First-principles data

According to DD-PBE0 on HSE06 geometries, the complex formed by a gallium-on-zinc antisite defect and nitrogen on the oxygen site (Ga(Zn)–N(O)) in IGZO (P2/m, no. 10) (Ga and Zn ordered in rows, charge +1, spin 1/2, on the O site with 2 Ga and 2 Zn at a mean 2.03 Å, about Cs symmetry) has a net spin magnetization summed over all Ga sites of -0.02 electrons, a net spin magnetization summed over all In sites of 0.00 electrons, a net spin magnetization summed over all N sites of 0.85 electrons, a net spin magnetization summed over all O sites of 0.16 electrons and a net spin magnetization summed over all Zn sites of 0.02 electrons.
At the r2SCAN+rVV10 level, the reaction O-[C5H13O2Si]* + Hf(OtBu)4 → O-Hf(OtBu)3* + [C5H13O2Si]OtBu* (Hf(OtBu)4 = tetrakis(tert-butoxo)hafnium) at a full inhibitor layer of trimethoxy(propyl)silane (bound by Si(nPr)(OMe)3 + H* → SiC5H13O2* + CH4O; 2.5 per nm²), less one molecule per cell, on amorphous HfO2 film surface with an areal OH density of 6.7/nm² (1.19 nm² cell) (remark: an unconfirmed saddle; one patch of a glass that a learned potential made) shows a transition-state Si-O distance of the reacting pairs, shorter of the two of 1.77 angstrom, a longer active Si-O distance in the transition state of 2.36 angstrom, a transition-state Hf-O distance of the reacting pairs, shorter of the two of 2.16 angstrom and a longer active Hf-O distance in the transition state of 2.42 angstrom.
At the r2SCAN ΔSCF on r2SCAN+rVV10 geometries level, a surface Al atom (bonded to 6 Ni and 3 Al, and to O and C of the adsorbate; 0.1 Å above the adsorbate-free surface's top heavy atom; one of 2 alike) beside intact adsorbed Mo(CO)6 on bare NiAl(110) (coverage 1.08 per nm²) (remark: its lab check passed, but had no case like this; its calibration, in a metal, may not carry over; at best metastable, as a reacted form is lower) shows a BE(Al 2p3/2) relative to the Fermi edge with single-line experimental calibration of 73.01 eV.
At the r2SCAN+rVV10//rev-vdW-DF2 level, the reaction 5 RhF6(g) + 13 SiH3CH3(g) → Rh5Si3(s) + 10 SiF3CH3(g) + 39/2 H2(g) + 3 CH3(g) (remark: this method missed its lab check, putting depositions too far uphill) shows a reaction energy (electronic) of -80.78 eV, a reaction Gibbs energy at 200 °C with all gaseous species at partial pressures of 1 bar of -89.32 eV, a reaction Gibbs energy at 300 °C with all gaseous species at partial pressures of 1 bar of -90.93 eV and a reaction Gibbs energy at 400 °C with all gaseous species at partial pressures of 1 bar of -92.57 eV.
At the HSE06 level, Cd on Al's site in α-Al2O3 (R-3c) (net spin 2 μB at charge +1 and 1 μB at charge 0) (remark: the carrier changes its orbital on the way; such barriers missed their lab check, and real ones can be far lower) shows a classical barrier to hole trapping by the defect in charge state 0, from configuration-coordinate curves of 0.01 eV and a ΔEb for h⁺ capture (Marcus), initial charge state 0 of 0.01 eV.
At the PBE0-D3(BJ) on r2SCAN+rVV10 geometries level, one CO molecule in low-k organosilicate glass (SiCOH) with a 2:3 CH3:Si ratio (Si27C18O45H54 supercell) (at one cell's lowest site, centred 2.77 Å from the nearest atom of the undisturbed glass, closest contact C to H 2.60 Å) (remark: not checked against measurements; the glass is a bond-switching model) shows an incorporation energy E_inc (free-gas reference, negative means bound) of -0.25 eV.
According to LDA, wurtzite GaN co-doped with Li (2.08% of cation sites) and Hf (4.17% of cation sites) (stress-free, one quasi-random Ga45Hf2LiN48 cell) (remark: not checked against measurements) has a unit-cell edge length a of 3.171 angstrom and a lattice constant c of 5.148 angstrom.
According to PBE0-D3(BJ)//ωB97X-D3(BJ), the gas-phase ion-pair formation e⁻ + Ti(O)H → TiO⁺ + H⁻ + e⁻ (remark: not checked against measurements) has a minimum energy thermochemically required for the reaction at 0 K of 8.76 eV.
At the rev-vdW-DF2//r2SCAN+rVV10 level, the reaction Mo(C6H6)2 → Mo(C6H6)* + C6H6 on methylated amorphous SiO2 as a model for SiOCH, with 2.8 Si–CH3 nm⁻² and 1.4 OH nm⁻² (1.45 nm² cell) (remark: r2SCAN+rVV10 missed its lab check on barriers; a lower path may exist; from a constrained structure, not a true saddle; one patch of a glass that a learned potential made; the slab may have a lower form) shows an activation barrier from the adsorbed state of 1.46 eV.
According to HSE06 on r2SCAN+rVV10 geometries, Ti-doped Pbcn HfO2 (6.25 cat.% Ti) (clamped to the polar phase's (111) plane at +2% biaxial strain, in its own lowest orientation, one quasi-random Hf30Ti2O64 cell) (remark: not checked against measurements) has an energy relative to the polar orthorhombic Pca2_1 film of -8.9 meV per formula unit.
According to ωB97M-V//ωB97X-D3(BJ), loss of O⁺ from gas-phase SbOBr3⁺ leaving neutral SbBr3 (remark: not checked against measurements) has a dissociation energy D_0 of 6.35 eV.
At the HSE06 on r2SCAN geometries level, a Ga atom (bonded to 4 O at 1.82 to 1.88 Å) (the highest in coupling of 3 such) in non-crystalline Ga2O3 (defect-free, quenched sample 4) (remark: such values missed their lab check; a learned potential made the glass) shows a NQCC C_Q for Ga-71 of 14.6 MHz.
According to LDA, rutile-type TiO2 with 2 substitutional Al on the Ti sublattice and 1 vacancy on the O sublattice per 8-formula-unit cell (lowest arrangement found, (110) film at +2% biaxial strain, space group Cm, the ideal rutile cell's axes a ≤ b) (remark: not checked against measurements; the cell is polar, so this may be a frozen ferroelectric's response; undoped rutile TiO2 comes out much too soft; includes local shifts around the defects) has a polarization estimated from nominal ionic charges of 13.8 μC cm⁻².
According to ωB97M-V//r2SCAN+rVV10, the reaction H* + H* → H2(g) (recombinative desorption) at two neighbouring top atoms (Ga-H and Ga-H) on H-covered GaN(0001), strained by −1.5% in its plane (H on three top atoms in four, 1.02 nm² cell) (remark: not checked against measurements) has a reaction energy with products at infinite separation of 2.72 eV, a reaction energy to the adsorbed products, before desorption of 2.46 eV and an E_des (product) of 0.26 eV.
At the LAK on r2SCAN geometries level, a Ga atom (bonded to 4 O; to 5 O without the defect; 2.58 Å from the defect) at an O vacancy holding two H (charge +2; as one H on metal and a hydroxyl; the missing O was bonded to 1 In and 2 Ga; nearest metals Ga at 1.8 Å, In at 2.1 Å, Ga at 2.2 Å, In at 3.3 Å and Ga at 3.6 Å) in amorphous indium-gallium oxide (1:2 In:Ga) (remark: such values missed their lab check; a learned potential made the glass; the structure isn't a minimum in HSE06) shows a NQCC C_Q for Ga-71 of 16.0 MHz.
According to rev-vdW-DF2, MoBr4 adsorbed on Mo(110) precovered with 5.3 I per nm² (1.12 nm² cell) (remark: the layer rearranges into a higher form than its reference, and a lower one may exist) has a net QTAIM charge on the adsorbate of -1.06 e, a Δφ on adsorption of 0.86 eV and a largest harmonic frequency of the adsorbed species of 235 cm-1.